crystal & method & remark & shortest bond from adsorbate C to surface Mo [Å] & shortest bond from adsorbate O to surface Mo [Å] & shortest bond from adsorbate Si to surface Mo [Å] & shortest bond from adsorbate H to surface Mo [Å] & longest C-C bond length within the adsorbate [Å] & C-O bond length within the adsorbate [Å] \\
\hline
SiH₃OC(CH₃)(CHC(CH₃)(O)) on the (110) surface of molybdenum & rev-vdW-DF2 & a lower, chelated state may have been missed; some starts fell apart, so it may be short-lived & 2.23 & 2.10 & 2.57 & 1.80 & 1.52 & 1.42 \\